(CH3)3CNH2(ad) → CH3C(CH2)(CH3)NH2(ad) + H(ad) on EtCp/Ru(0001) (EtCp precoverage 1.9 × 10¹⁴ cm⁻²) (in-plane cell area 1.59 nm²) was studied in rev-vdW-DF2, where its C-H distance in the transition state (breaking bond) equals 1.53 Å, its magnitude of the transition state's imaginary frequency (rigid slab) equals 1009 cm-1, its net Bader charge on the adsorbate in the transition state equals -0.11 e and its zero-point correction to the forward barrier equals -0.17 eV.
Within rev-vdW-DF2, cyclo[CCCH2CH2CHCHCH2CH]* + * → cyclo[CCCH2CHCHCHCH2CH]* + H* over Rh(211) is found to have a C-H distance in the transition state (breaking bond) of 1.36 Å, a magnitude of the transition state's imaginary frequency (rigid slab) of 431 cm-1, a net Bader charge on the adsorbate in the transition state of -0.36 e and a zero-point correction to the forward barrier of -0.16 eV.
the reaction CH2CCH* → CHCCH* + H* on Mo(111) was studied in rev-vdW-DF2, where its C-H distance in the transition state (breaking bond) equals 1.54 Å, its magnitude of the transition state's imaginary frequency (rigid slab) equals 918 cm-1, its net Bader charge on the adsorbate in the transition state equals -1.75 e and its zero-point correction to the forward barrier equals -0.14 eV.